First-principles data

Calculations on a (100)-oriented surface of tetragonal SnAg<sub>2</sub> (I4/mmm) (3.6 Å thick film) with r²SCAN yield an avg. NN distance r<sub>NN</sub> of 2.827 Å, a distance between the top and bottom atomic planes of the slab of 1.680 Å and a closest atom–atom distance of 2.820 Å.
With r²SCAN, we obtain for a (110)-oriented surface of tetragonal Pt<sub>5</sub>Ti<sub>3</sub> (P4/mmm) (7.0 Å thick film) an avg. NN distance r<sub>NN</sub> of 2.597 Å, a distance between the top and bottom atomic planes of the slab of 4.610 Å and a closest atom–atom distance of 2.545 Å.
Calculations on a (110)-oriented surface of monoclinic Bi<sub>2</sub>Ni<sub>3</sub>Te<sub>2</sub> (C2/m) (11.3 Å thick film) with r²SCAN yield an avg. NN distance r<sub>NN</sub> of 2.522 Å, a distance between the top and bottom atomic planes of the slab of 10.05 Å and a closest atom–atom distance of 2.443 Å.
With HSE06, we obtain for a (100)-oriented surface of orthorhombic ZnBeS<sub>2</sub> (Pna2<sub>1</sub>) (6.2 Å thick film) an avg. NN distance r<sub>NN</sub> of 2.085 Å, a distance between the top and bottom atomic planes of the slab of 4.569 Å and a closest atom–atom distance of 1.973 Å.
Calculations on the (100) surface of Hf4NiGe (I422) (6.5 Å film) with r²SCAN yield an avg. NN distance r<sub>NN</sub> of 2.642 Å, a distance between the top and bottom atomic planes of the slab of 4.775 Å and a closest atom–atom distance of 2.568 Å.
Calculations on a (11-20)-oriented surface of ordered TiW0.5Mo0.5C2 (No. 160) (7.6 Å film) with r²SCAN yield an avg. NN distance r<sub>NN</sub> of 2.027 Å, a distance between the top and bottom atomic planes of the slab of 6.386 Å and a closest atom–atom distance of 1.848 Å.
Calculations on the (010) surface of BaAsF (C2/m) (4.5 Å film) with r²SCAN yield an avg. NN distance r<sub>NN</sub> of 2.485 Å, a distance between the top and bottom atomic planes of the slab of 2.070 Å and a closest atom–atom distance of 2.345 Å.
Calculations on a (001)-oriented surface of monoclinic TaWAs<sub>3</sub> (C2/m) (8.0 Å thick film) with r²SCAN yield an avg. NN distance r<sub>NN</sub> of 2.535 Å, a distance between the top and bottom atomic planes of the slab of 6.095 Å and a closest atom–atom distance of 2.506 Å.
With PBEsol, we obtain for a (100)-oriented surface of tetragonal Sn<sub>2</sub>Ir<sub>2</sub>Ce (P4/nmm) (8.8 Å thick film) an avg. NN distance r<sub>NN</sub> of 2.698 Å, a distance between the top and bottom atomic planes of the slab of 7.609 Å and a closest atom–atom distance of 2.638 Å.
Calculations on a (11-20)-oriented surface of rhombohedral Sn<sub>2</sub>Pd<sub>4</sub>MgSr (R-3m) (4.5 Å thick film) with r²SCAN yield an avg. NN distance r<sub>NN</sub> of 2.696 Å, a distance between the top and bottom atomic planes of the slab of 2.379 Å and a closest atom–atom distance of 2.604 Å.
Calculations on a (11-20)-oriented surface of rhombohedral Al<sub>4</sub>CuNi<sub>2</sub> (R-3m) (6.1 Å thick film) with r²SCAN yield an avg. NN distance r<sub>NN</sub> of 2.427 Å, a distance between the top and bottom atomic planes of the slab of 4.245 Å and a closest atom–atom distance of 2.339 Å.
Calculations on the (001) surface of YCoGe2 (Cmcm) (6.1 Å film) with PBEsol yield an avg. NN distance r<sub>NN</sub> of 2.486 Å, a distance between the top and bottom atomic planes of the slab of 4.323 Å and a closest atom–atom distance of 2.298 Å.
Calculations on a freestanding sheet of monoclinic SnTaSSe<sub>3</sub> (Pm) (1L) with r²SCAN+D3(BJ) yield an avg. NN distance r<sub>NN</sub> of 2.565 Å, an out-of-plane distance between the outermost atoms of 3.107 Å, an a of 3.637 Å and a b-axis length of 6.715 Å.
With r²SCAN, we obtain for the (001) surface of Mg5In6Al (Immm) (20.4 Å film) an avg. NN distance r<sub>NN</sub> of 3.111 Å, a distance between the top and bottom atomic planes of the slab of 18.21 Å and a closest atom–atom distance of 3.066 Å.
With PBEsol, we obtain for a (10-10)-oriented surface of hexagonal Ni<sub>5</sub>Ir (P-62m) (3.8 Å thick film) an avg. NN distance r<sub>NN</sub> of 2.347 Å, a distance between the top and bottom atomic planes of the slab of 2.304 Å and a closest atom–atom distance of 2.291 Å.
Calculations on a (101)-oriented surface of tetragonal AgTi<sub>2</sub> (I4/mmm) (14.1 Å thick film) with r²SCAN yield an avg. NN distance r<sub>NN</sub> of 2.779 Å, a distance between the top and bottom atomic planes of the slab of 12.89 Å and a closest atom–atom distance of 2.648 Å.